Computed values

2H-AlN, C–C complex (CN–CN), charge +3, spin 1/2, about Cs symmetry, nucleus: Al with 3 N at 1.81 to 2.19 Å, 2 C at 1.93 to 2.24 Å and 2 Al at 2.61 Å, 2.24 Å from the atom with the most spin by DD-PBE0 on HSE06 geometries (remark: the isotropic part lacks core polarization) → ²⁷Al isotropic hyperfine coupling constant 147 MHz, b(²⁷Al) = (A∥ − A_iso)/2 15.0 MHz
α-Al2O3 [R-3c], Ge–O complex (Ge_Al–O_i), charge 0, spin 1/2, about C1 symmetry, nucleus: Al with 7 O at 1.85 to 2.15 Å, 1.87 Å from the atom with the most spin by HSE (remark: this charge is never the stable one; the isotropic part lacks core polarization) → ²⁷Al isotropic hyperfine coupling constant -29.6 MHz, b(²⁷Al) = (A∥ − A_iso)/2 0.96 MHz